Simulation summary

Q: What does r2SCAN give for AgZn2InS4 [I-4]?
A: The mean atomic volume is 21.9 Å³ per atom.

Task: estimate the r2SCAN result for the (10-12) face of Mo2Fe3Si [P6_3/mmc].
Answer: vacuum work function 4.09 eV

Task: estimate the r2SCAN result for LaZrSbO6 [P312].
Answer: formation energy from the elements -2.92 eV atom⁻¹

Task: estimate the r2SCAN result for YAlN2 [Pna2_1].
Answer: total magnetic moment per atom 0.00 μ_B/atom

Q: What does r2SCAN give for Ca4Hg3Sb [I4/mmm]?
A: The crystal density is 6.76 g/cc, the energy relative to competing phases is 24 meV per atom, the cohesive energy is 2.29 eV atom⁻¹ and the total density of states (TDOS) at E_F is 0.34 per eV per atom.

Q: What does PBEsol give for the (017) surface of TaNb2B4 [Immm]?
A: The γ_surf is 3.33 J m-2.

Task: estimate the r2SCAN+U result for Sr7Cu8ZnO16 [Fmm2].
Answer: largest local moment 0.55 μB and μ_0M 0.00 T

Q: What does r2SCAN give for Zr4PtSi [P4/mcc]?
A: The minimum anti-site pair energy is 0.19 eV.

Task: estimate the r2SCAN, with faces that a learned potential relaxed and DFT didn't result for Nb3As [P4_2/n].
Answer: formation energy of a 5 nm nanoparticle from MLIP-relaxed slabs (no DFT relaxation) -0.190 eV atom⁻¹

Task: estimate the r2SCAN+rVV10 result for Ga3AsTeSe2 [Cm].
Answer: crystal density 5.31 g/cc, energy relative to competing phases 27 meV per atom and cohesive energy 3.39 eV atom⁻¹

Q: What does r2SCAN+rVV10 give for TbBiSe3 [Pnma] (remark: 4f moments left out)?
A: The total magnetic moment per atom is 0.00 μ_B/atom.

Task: estimate the G0W0 from r2SCAN, before the exciton result for ordered Cs2K0.5Li0.5GaF6 [R-3m].
Answer: calculated G0W0 band gap without excitonic effects 11.14 eV

Q: What does r2SCAN give for V2Fe7 [P-3m1]?
A: The largest local moment is 2.67 μB, the μ_0M is 1.43 T and the Fermi-level spin polarization magnitude is 6 %.

Q: What does r2SCAN give for the (111) face of Nb2Al3 [Fdd2]?
A: The γ_surf is 1.99 J m-2.

Q: What does r2SCAN+rVV10 give for CaFeTeO6 [C2]?
A: The calculated E_gap is 0.84 eV.

Q: What does r2SCAN give for Fe13Sn3 [Pm-3m]?
A: The bulk modulus B_0 is 143 GPa.